Simulation summary

Within PBEsol ΔSCF on HSE06 geometries, a Si atom (bonded to 4 O at 1.59 to 1.77 Å; 3.9 Å from the defect's centre; 3.0 Å into the amorphous SiO2 from the interface) at an O vacancy (charge +2; 4.6 Å into the amorphous SiO2 from the interface) in a stack of SiO₂/4H-SiC(1-100) (remark: atoms' shifts narrowly missed their lab check; one small model of the interface; atoms move off their sites; the frozen core made Si's shifts 12% too large in test molecules) is found to have a core-hole screening contribution to the Si 2p shift with respect to the same atom in the absence of the defect of -0.20 eV.